## tungsten diselenide (WSe₂), 2D sheet, on the lattice of WS2
DFT-PBE results
EA: 3.52 eV

## cadmium iodide (CdI₂), 2D sheet, +2.25% biaxial strain in its plane
DFT-PBEsol results
EA: 3.91 eV

## WTeSe, 2D sheet
DFT-PBEsol results
EA: 3.45 eV

## GeSb₂Se₄, 2D sheet, -1% uniaxial strain in its plane, at right angles to a shortest lattice vector
DFT (LDA) results
remark: doubtful
EA: 4.73 eV

## Sb2SeTe2, sheet
DFT (r2SCAN) results
remark: doubtful
EA: 4.71 eV

## HfTiS4, sheet
hybrid DFT (HSE06) results
EA: 5.37 eV

## SnSe2, sheet
DFT-PBE results
EA: 5.37 eV

## ordered Cd₀.₅Zn₀.₅Cl₂, 2D sheet, +2.4% biaxial strain in its plane
DFT (LDA) results
EA: 4.12 eV

## gallium telluride (GaTe), 2D sheet, -1% biaxial strain in its plane
DFT-PBEsol results
EA: 3.47 eV

## antimony(III) telluride (Sb₂Te₃), 2D sheet
DFT-PBE results
EA: 4.36 eV

## thallium gallium telluride (TlGaTe₂), 2D sheet
PBE+D3 results
remark: doubtful
EA: 4.74 eV

## ZrTiS2Se2, sheet, +1% uniaxial strain along a shortest lattice vector
DFT-PBE results
EA: 5.44 eV

## AlCl3, sheet, +1% biaxial strain in its plane
DFT (r2SCAN) results
EA: 1.98 eV

## CdBiO₂Cl, 2D sheet
HSE06@PBE results
EA: 3.40 eV

## molybdenum disulphide (MoS₂), 2D sheet
DFT (LDA) results
EA: 4.31 eV

## W3S4Se2, sheet, +4.5% biaxial strain in its plane
PW91 results
remark: doubtful
EA: 4.17 eV